Computed values

An O atom (neighbours Zn at 1.92 Å (which has 4 O), Zn at 1.99 Å (4 O), In at 2.03 Å (4 O), Zn at 2.32 Å (4 O); 3.57 Å from the defect) at an O vacancy holding one H (charge 0; as H on metal; the missing O was bonded to 2 In and 2 Zn; nearest metals In at 1.8 Å, In at 2.2 Å, Zn at 2.3 Å, Zn at 2.5 Å and Ga at 4.0 Å) in amorphous InGaZnO4 of low density (5.24 g/cm³) was studied in LAK on r²SCAN geometries (remark: a learned potential made the glass; this form is never the stable one in HSE06), where its s-orbital spin population in the atom's PAW sphere equals 0.005 electrons and its l = 1 projected spin population in the atom's PAW augmentation sphere equals 0.055 electrons.